Formula & Space group & Case & Functional & Remark & E_surf [J/m²] \\
\hline
Mg3BN3 & P6_3/m & (0001) surface plane, thickness t = 11.2 Å & DFT-r2SCAN & - & 0.8 \\
RuPdF6 & R-3 & (10-10) surface plane, thickness t = 7.2 Å & optB88-vdW & doubtful: it includes the strain energy of another functional's geometry & 1.1 \\